- Pd₆Au₅Ag (0 0 1) surface (P2/m), thickness t = 13.7 Å: DFT-PBEsol work function 5.42 eV
- ScRhCoSi₂ (1 0 0) surface (I-4m2), thickness t = 7.7 Å: DFT (r2SCAN) work function 4.45 eV
- MnPt₂Cu₆ (0 0 1) surface (C2/m), thickness t = 11.1 Å: hybrid DFT (HSE06) (remark: not the ground state) work function 4.78 eV
- Ti₃Sn₂N₅ (1 0 0) surface (C2/m), thickness t = 15.0 Å: DFT (r2SCAN) work function 3.85 eV
- NbPd₄ (1 0 0) surface (I4/m), thickness t = 9.4 Å: DFT-PBEsol work function 4.55 eV
- MnFe₂Pt₈ (1 0 0) surface (C2/m), thickness t = 13.3 Å: vdW-DF2 work function 5.04 eV
- Y₅SiSe₄ (1 0 0) surface (I4/m), thickness t = 13.6 Å: DFT (r2SCAN) work function 2.57 eV
- Zr₆CO₂, film, in (10-10) orientation,, ~15 Å thick, indexed on the ordered crystal's axes: DFT (LDA) work function 3.34 eV
- Ba₃Sr₂Pt, film, in (100) orientation,, ~9 Å thick, indexed on the ordered crystal's axes: TM work function 2.52 eV
- PtHg (1 1 0) surface (P4/mmm), thickness t = 8.4 Å: WC work function 4.07 eV
- L21 MnRh₂Al (1 1 0) surface, thickness t = 8.4 Å: HISS work function 4.52 eV
- Sc2Pt2In (P4/mbm), (100) surface, 11.3 Å film: hybrid DFT (HSE06) work function 3.40 eV